Crystal & Symmetry & System & Method & Magnetization M [μB per atom] \\
\hline
Ga$_2$CrAlO$_6$ & R3, rhombohedral & - & r2SCAN meta-GGA & 0.3 \\
Co2Ni & I41/amd & (001) surface, 10.3 Å film & HSE06 hybrid DFT & 1.5 \\
CoAg$_2$Cu$_2$ (101) & I4/mmm, tetragonal & 8.1 Å thick film & DFT (PBEsol) & 0.3 \\
Fe$_6$Co$_2$N & - & film with its surfaces parallel to the (101) planes, thickness ≈ 8 Å, indices referred to the ordered cell, Cu substituted for the outermost Co & DFT (PBEsol) & 1.7 \\